Calculated properties

| Compound | Space group | Theory | Calculated band gap [eV] | measured |
|---|---|---|---|---|
| NaLiZnF4 | Cmcm | hybrid DFT (HSE06) | 7.32 | - |
| hexagonal Ge2Sb2Te5 | P-3m1 | hybrid DFT (HSE06) | 0.00 | optical gap = 0.5 eV (hexagonal) |
| Ca6In2O | Fm-3m | hybrid DFT (HSE06) | 0.00 | - |
| Ca3SnSe4 | Cmmm | hybrid DFT (HSE06) | 2.39 | - |